First-principles data

With DFT-r2SCAN, we obtain for BaPtAuSn$_{2}$ intermetallic in P4/nmm, No. 129 an absorption of a small sphere in water (400 to 700 nm) of 27 μm²/μm³ and an absorption of a small sphere in water (700 to 1350 nm) of 5.9 μm²/μm³.
Calculations on SrNi$_{2}$Pt$_{3}$ intermetallic in P6/mmm, No. 191 with DFT-r2SCAN yield an absorption of a small sphere in water (400 to 700 nm) of 17 μm²/μm³ and an absorption of a small sphere in water (700 to 1350 nm) of 4.0 μm²/μm³.
Calculations on the nickel zinc phosphide Ni$_{3}$Zn$_{2}$P in R-3m, No. 166 with DFT-r2SCAN yield an absorption of a small sphere in water (400 to 700 nm) of 18 μm²/μm³ and an absorption of a small sphere in water (700 to 1350 nm) of 4.3 μm²/μm³.
Calculations on Ca$_{2}$PtSn intermetallic in P2$_{1}$/m, No. 11 with DFT-r2SCAN yield an absorption of a small sphere in water (400 to 700 nm) of 24 μm²/μm³ and an absorption of a small sphere in water (700 to 1350 nm) of 5.4 μm²/μm³.
Calculations on Fe$_{6}$CN in R-3, No. 148 with DFT-r2SCAN yield an absorption of a small sphere in water (400 to 700 nm) of 14 μm²/μm³ and an absorption of a small sphere in water (700 to 1350 nm) of 5.1 μm²/μm³.
Calculations on Ca$_{5}$Rh$_{2}$Au intermetallic in I4/mcm, No. 140 with DFT-r2SCAN yield an absorption of a small sphere in water (400 to 700 nm) of 24 μm²/μm³ and an absorption of a small sphere in water (700 to 1350 nm) of 6.9 μm²/μm³.
With DFT-r2SCAN, we obtain for SrLaMg$_{4}$ intermetallic in F-43m, No. 216 an absorption of a small sphere in water (400 to 700 nm) of 29 μm²/μm³ and an absorption of a small sphere in water (700 to 1350 nm) of 3.9 μm²/μm³.
Calculations on Au5GeBi2 in Cm with DFT-r2SCAN yield an absorption of a small sphere in water (400 to 700 nm) of 12 μm²/μm³ and an absorption of a small sphere in water (700 to 1350 nm) of 3.4 μm²/μm³.